DFT results

Ba5B4TeO14 [P4/mnc, #128] by DFT (r2SCAN) -> formation energy from the elements -2.75 eV atom⁻¹
MnCo2 [P-3m1, #164] by DFT (r2SCAN) -> formation energy from the elements -0.04 eV atom⁻¹
anti-Ruddlesden-Popper Sr4Sb2O [I4/mmm, #139] by r2SCAN+rVV10 -> formation energy from the elements -1.84 eV atom⁻¹
TlScSe2 [R-3m, #166] by r2SCAN+rVV10 -> formation energy from the elements -1.46 eV atom⁻¹
YCdIn [P-3m1] by DFT (r2SCAN) -> formation energy from the elements -0.52 eV atom⁻¹
OsGe [P213] by DFT (r2SCAN) -> formation energy from the elements 0.12 eV atom⁻¹
V2SiC [P63/mmc, #194] by DFT (r2SCAN) -> formation energy from the elements -0.59 eV atom⁻¹
Ge3Se4 [P212121, #19] by r2SCAN+rVV10 -> formation energy from the elements -0.19 eV atom⁻¹
Li4Mn3O8 [C2/m, #12] by r2SCAN+U -> formation energy from the elements -2.08 eV atom⁻¹
Pb2HfTiO6 [R3m], no spin by DFT (r2SCAN) -> formation energy from the elements -2.64 eV atom⁻¹
lead hexafluorozirconate [Cmme, #67] by DFT (r2SCAN) -> formation energy from the elements -3.53 eV atom⁻¹
Cs5AsS4F2 [Amm2, #38] by r2SCAN+rVV10 -> formation energy from the elements -1.63 eV atom⁻¹